DFT results

formula; space group; system; theory; remark; result
B20 CoSi; P213; (001) surface, 4.4 Å film; DFT-PBEsol; -; surface energy 2.20 J/m²
Pb5SSe2Te2; R3m; -; DFT (LDA); doubtful: it includes the strain energy of another functional's geometry; ΔEf -0.46 eV per atom
Sb4SeSTe4; Pm; -; DFT-PBE; -; "average distance between Se and its 3 nearest neighbours 2.828 Å; average distance between S and its 3 nearest neighbours 2.710 Å"
Bi4S4I3Cl; Pm; -; PBE+D3(BJ); -; ΔEf -0.68 eV per atom
Al2NP; P-4m2; (100) surface, 8.9 Å film; DFT-PBE; -; CBM depth below vacuum 4.11 eV
CuAl2-type Zr2Ni; -; (1 0 1) surface, 8.0 Å thick layer; DFT-r2SCAN; -; "average distance from each atom to its closest neighbor 2.605 Å; separation of the film's two opposite outermost atomic planes 6.643 Å; shortest interatomic distance 2.535 Å"
AlGa3P4; P-43m; -; PET-MAD-S 1.6 (machine-learned potential); -; ΔEf -0.57 eV per atom
RhCuAl2; P4/mmm; Hg_Al center, 1 of 16 replaced; DFT-PBEsol; -; mean density of states in a window of roughly ±0.4 eV centred on EF 0.318 states/eV per atom